| Crystal | Space group | Case | Method | Remark | Result |
|---|---|---|---|---|---|
| FeNiB2 | Pmc21 | (010) surface, 11.7 Å thick | PBEsol | doubtful | average distance from each atom to its closest neighbor 1.929 angstrom; slab thickness between the outermost nuclei 10.53 angstrom; separation of the closest pair of atoms 1.709 angstrom |
| Cd2SeTe | P3m1 | (11-20) surface, 11.0 Å thick | LDA | - | average distance from each atom to its closest neighbor 2.620 angstrom; slab thickness between the outermost nuclei 9.502 angstrom; separation of the closest pair of atoms 2.534 angstrom |
| MgCdZn2O4 | Amm2 | (010) surface, 8.0 Å film | PBE | - | average distance from each atom to its closest neighbor 1.854 angstrom; slab thickness between the outermost nuclei 8.121 angstrom; separation of the closest pair of atoms 1.763 angstrom |
| BiS2 | C2/m | (001) surface, 4.4 Å thick | PBEsol | - | average distance from each atom to its closest neighbor 2.390 angstrom; slab thickness between the outermost nuclei 3.060 angstrom; separation of the closest pair of atoms 2.098 angstrom |
| HfSnSe4 | I41/a | (001) surface, 13.7 Å thick | PBEsol | - | average distance from each atom to its closest neighbor 2.622 angstrom; slab thickness between the outermost nuclei 13.05 angstrom; separation of the closest pair of atoms 2.604 angstrom |
| CsCl-type RuSi | - | (110) surface, 4.1 Å thick | PBEsol | - | average distance from each atom to its closest neighbor 2.456 angstrom; slab thickness between the outermost nuclei 1.998 angstrom; separation of the closest pair of atoms 2.456 angstrom |
| Zn5S4Se | R3m | (11-20) surface, 3.9 Å thick | PBE | - | average distance from each atom to its closest neighbor 2.282 angstrom; slab thickness between the outermost nuclei 2.596 angstrom; separation of the closest pair of atoms 2.265 angstrom |
| GaAlP2 | R3m | (11-20) surface, 5.8 Å film | PBE | - | average distance from each atom to its closest neighbor 2.357 angstrom; slab thickness between the outermost nuclei 4.305 angstrom; separation of the closest pair of atoms 2.338 angstrom |
| CaZrSi2 | Amm2 | (010) surface, 4.1 Å thick | PBE | - | average distance from each atom to its closest neighbor 2.621 angstrom; slab thickness between the outermost nuclei 2.944 angstrom; separation of the closest pair of atoms 2.415 angstrom |
| Ti2CTe2 | I4/mmm | two-dimensional structure, 1L | r2SCAN+rVV10 | - | average distance from each atom to its closest neighbor 2.376 angstrom; separation of the outermost nuclei along the surface normal 3.893 angstrom; a 4.135 angstrom |
| TaVC2 | R-3m | (11-20) surface, 6.2 Å thick | PBE | - | average distance from each atom to its closest neighbor 2.029 angstrom; slab thickness between the outermost nuclei 4.623 angstrom; separation of the closest pair of atoms 1.942 angstrom |
| Li3Bi | P63/mmc | (10-11) surface, 11.2 Å thick | PBE | - | average distance from each atom to its closest neighbor 2.731 angstrom; slab thickness between the outermost nuclei 12.48 angstrom; separation of the closest pair of atoms 2.655 angstrom |
| β-Sn3N4 | - | (0001) surface, 8.7 Å thick | PBE | - | average distance from each atom to its closest neighbor 2.030 angstrom; slab thickness between the outermost nuclei 7.705 angstrom; separation of the closest pair of atoms 1.971 angstrom |
| Li3PS2Se2 | P-421m | (100) surface, 12.3 Å thick | PBE | - | average distance from each atom to its closest neighbor 2.266 angstrom; slab thickness between the outermost nuclei 11.82 angstrom; separation of the closest pair of atoms 2.043 angstrom |
| RuCoSi2 | P4/mmm | (110) surface, 8.1 Å thick | PBEsol | - | average distance from each atom to its closest neighbor 2.354 angstrom; slab thickness between the outermost nuclei 6.175 angstrom; separation of the closest pair of atoms 2.248 angstrom |
| W2S3Se | Pm | two-dimensional structure, 2-layer-thick film | rev-vdW-DF2 | - | average distance from each atom to its closest neighbor 2.435 angstrom; separation of the outermost nuclei along the surface normal 9.668 angstrom; average layer-to-layer distance 6.358 angstrom |
| monoclinic Nb6C5 | - | (110) surface, 9.1 Å thick | PBE | - | average distance from each atom to its closest neighbor 2.092 angstrom; slab thickness between the outermost nuclei 8.023 angstrom; separation of the closest pair of atoms 2.030 angstrom |
| GaTe | R3m | sheet, 3 layers | rev-vdW-DF2 | - | average distance from each atom to its closest neighbor 2.571 angstrom; separation of the outermost nuclei along the surface normal 21.80 angstrom; average layer-to-layer distance 8.394 angstrom |
| Cs2HfS3 | P21/m | (010) surface, 3.9 Å film | PBEsol | - | average distance from each atom to its closest neighbor 2.713 angstrom; slab thickness between the outermost nuclei 3.628 angstrom; separation of the closest pair of atoms 2.336 angstrom |
| tetragonal AgI | P4/nmm | two-dimensional structure, 1L | PBE+D3(BJ) | - | average distance from each atom to its closest neighbor 2.907 angstrom; separation of the outermost nuclei along the surface normal 3.892 angstrom; a 4.319 angstrom |
| WP2 | Cmc21 | (010) surface, 16.7 Å film | PBEsol | - | average distance from each atom to its closest neighbor 2.271 angstrom; slab thickness between the outermost nuclei 15.72 angstrom; separation of the closest pair of atoms 2.146 angstrom |
| VPtNi | Imm2 | (010) surface, 9.1 Å thick | PBE | - | average distance from each atom to its closest neighbor 2.526 angstrom; slab thickness between the outermost nuclei 7.353 angstrom; separation of the closest pair of atoms 2.472 angstrom |
| TiNbGe4 | F222 | (110) surface, 8.7 Å thick | PBE | - | average distance from each atom to its closest neighbor 2.608 angstrom; slab thickness between the outermost nuclei 7.889 angstrom; separation of the closest pair of atoms 2.554 angstrom |
| Na2LiSn | P63/mmc | (10-10) surface, 8.7 Å thick | PBE | - | average distance from each atom to its closest neighbor 2.947 angstrom; slab thickness between the outermost nuclei 7.064 angstrom; separation of the closest pair of atoms 2.741 angstrom |
| thortveitite-type In2Ge2O7 | C2/m | (110) surface, 16.0 Å thick | PBE | - | average distance from each atom to its closest neighbor 1.852 angstrom; slab thickness between the outermost nuclei 15.27 angstrom; separation of the closest pair of atoms 1.752 angstrom |
| hcp Ag | - | (0001) surface, 11.8 Å thick | PBEsol | - | average distance from each atom to its closest neighbor 2.861 angstrom; slab thickness between the outermost nuclei 9.346 angstrom; separation of the closest pair of atoms 2.859 angstrom |
| FePd | R-3m | (11-20) surface, 4.0 Å film | PBEsol | - | average distance from each atom to its closest neighbor 2.501 angstrom; slab thickness between the outermost nuclei 2.670 angstrom; separation of the closest pair of atoms 2.294 angstrom |
| Cu2InAlO4 | P-3m1 | (10-10) surface, 13.3 Å thick | PBEsol | - | average distance from each atom to its closest neighbor 1.883 angstrom; slab thickness between the outermost nuclei 13.15 angstrom; separation of the closest pair of atoms 1.824 angstrom |
| CdInAlO4 | R3m | (11-20) surface, 8.4 Å thick | PBE | - | average distance from each atom to its closest neighbor 1.985 angstrom; slab thickness between the outermost nuclei 7.394 angstrom; separation of the closest pair of atoms 1.791 angstrom |
| Sn2SSe | Pmc21 | two-dimensional structure, 3-layer-thick film | rev-vdW-DF2 | - | average distance from each atom to its closest neighbor 2.684 angstrom; separation of the outermost nuclei along the surface normal 14.36 angstrom; average layer-to-layer distance 5.721 angstrom |
| GaAlO3 | R-3 | (0001) surface, 17.9 Å film | PBE | - | average distance from each atom to its closest neighbor 1.882 angstrom; slab thickness between the outermost nuclei 15.91 angstrom; separation of the closest pair of atoms 1.790 angstrom |
| rock-salt BaTe | - | (110) surface, 9.8 Å thick | PBEsol | - | average distance from each atom to its closest neighbor 3.353 angstrom; slab thickness between the outermost nuclei 7.334 angstrom; separation of the closest pair of atoms 3.333 angstrom |